[r²SCAN] Mn5Fe3N2 (I4/mmm, #139): calculated energy band gap = 0.00 eV
[BLYP] LiScNiSi (F-43m, #216), -1.2% biaxial strain parallel to (001) (remark: doubtful: the differences between the cells may be largely numerical noise or rounding; without LO-TO splitting): highest optical phonon frequency at Γ = 429 cm^-1